Calculated properties

aluminium nitride (AlN), nearest-neighbor Zn_Al–Be_Al pair, charge -1, spin 1/2, about Cs symmetry, nucleus: N with 3 Al at 1.85 to 1.88 Å and 1 Zn at 1.98 Å, 3.36 Å from the atom with the most spin, mean of 2 alike by PBEsol on HSE06 geometries -> isotropic ¹⁴N hfcc 1.22 MHz, ¹⁴N anisotropic hyperfine constant b (A∥ = a + 2b) 2.30 MHz, e²Qq/h (¹⁴N) 0.87 MHz, spin density integrated over the atom's Voronoi cell 0.044 electrons